Computed values

At the r2SCAN+rVV10 level, Fm-3m NiSi2(110) on Fd-3m Ca2Nb2O7(110) shows a shortest distance across of 1.70 Å and an interface dipole of 0.71 eV.
According to r2SCAN+rVV10, scandium monoselenide (100) on an InGaSb₂(001) [zincblende (100)] substrate has a shortest distance across of 2.77 Å and an interface dipole of -1.29 eV.
At the r2SCAN+rVV10 level, Fm-3m Pd(100) on I-42m Cu2CdSnTe4(001) shows a shortest distance across of 2.54 Å and an interface dipole of 0.46 eV.
According to r2SCAN+rVV10, P63/mmc Ti(0001) on I4/mcm Fe2B(101) has a shortest distance across of 2.32 Å.
According to r2SCAN+rVV10, V₈N(100) on a SrMg₂N₂(10-11) substrate has a shortest distance across of 1.82 Å and an interface dipole of 3.19 eV.
At the r2SCAN+rVV10 level, rhodium(100) on a nickel oxide (100) substrate shows a shortest distance across of 2.16 Å and an interface dipole of 1.02 eV.
According to r2SCAN+rVV10, iron(110) on a molybdenum trioxide (100) substrate has a shortest distance across of 1.94 Å and an interface dipole of -1.41 eV.
At the r2SCAN+rVV10 level, fcc cobalt(110) on a bismuth silicon oxide (110) substrate shows a shortest distance across of 1.86 Å and an interface dipole of 0.36 eV.
At the r2SCAN+rVV10 level, ytterbium(100) on a tribarium silicate (001) substrate shows a shortest distance across of 2.17 Å and an interface dipole of 3.03 eV.
At the r2SCAN+rVV10 level, Pt₂B(0001) on a magnesium sulfide (100) substrate shows a shortest distance across of 2.45 Å and an interface dipole of 2.18 eV.
According to r2SCAN+rVV10, Fd-3m YIr2(110) on Pnma Rb2ZnCl4(010) has a shortest distance across of 2.42 Å and an interface dipole of 0.40 eV.
According to r2SCAN+rVV10, trititanium aluminide (0001) on a rhombohedral gallium oxide (0001) substrate has a shortest distance across of 2.18 Å and an interface dipole of 0.75 eV.
According to r2SCAN+rVV10, barium tritelluride (001) on a silica(110) (I-42d) substrate has a shortest distance across of 2.40 Å.
According to r2SCAN+rVV10, P42/mnm TaO2(101) on Pm-3m KMnF3(111) has a shortest distance across of 2.04 Å and an interface dipole of -0.12 eV.
According to r2SCAN+rVV10, ThNi₂(10-11) on a rhombohedral gallium oxide (01-12) substrate has a shortest distance across of 1.96 Å and an interface dipole of -0.60 eV.
According to r2SCAN+rVV10, Fd-3m YPt2(100) on Fm-3m CaO(100) has a shortest distance across of 2.24 Å and an interface dipole of 2.03 eV.